- acetylacetone (enol) adsorbed on hydroxylated MgO(111), with 13.1 bridging OH per nm², coverage 1.09 per nm², intact: HSE06-D3//r2SCAN+rVV10 (remark: not checked against measurements; at best metastable, as a reacted form is lower in r2SCAN+rVV10) adsorption energy (negative if bound) -0.71 eV
- RhF6 adsorbed on Rh(111) precovered with 9.9 Si per nm², 1.01 nm² cell: optB88-vdW//rev-vdW-DF2 (remark: the same calculation in rev-vdW-DF2 missed its lab check on clean surfaces; an adsorbed state may be short-lived; it may split as it lands) adsorption energy (negative if bound) -7.56 eV, change in adsorption energy from the clean surface (positive if weaker) -3.25 eV
- W(CH3)6 adsorbed on Si-terminated tetragonal WSi2(112) precovered with 3.2 N(CH3)2 per nm², 1.24 nm² cell: RPBE//rev-vdW-DF2 (remark: the same calculation in rev-vdW-DF2 missed its lab check on clean surfaces) adsorption energy (negative if bound) 0.55 eV, change in adsorption energy from the clean surface (positive if weaker) 0.18 eV
- WF6 adsorbed on fluorinated α-Al2O3(0001) with 5.1 terminal F and 5.1 bridging F per nm², adsorbed as the whole molecule, 0.73 per square nanometre: RPBE-D3//r2SCAN+rVV10 (remark: not checked against measurements) adsorption energy (negative if bound) -0.10 eV